Simulation summary

formula, symmetry, system, functional, result
BaAcGaO4, I4mm, -, PBEsol, formation energy -2.7 eV per atom
Ir2PtNi, I-4m2, "+1.5% biaxial strain in the (001) plane, other dimensions held", TPSS, "near-Fermi-level density of states (DOS, window half-width ≈ 0.2 eV) 1.240 states/eV per atom; Fermi-surface average of vF 3.228 10⁵ m/s"
Na2ThPbSeS3, Pm, -, HSE06, cell volume per atom 26 A^3/atom
Li2AgBiBr6, R3, +2% biaxial strain in the (0001) plane, LDA, E(ε) − E(0) 2.649 meV/atom; mean in-plane stress (negative in compression) 0.834 GPa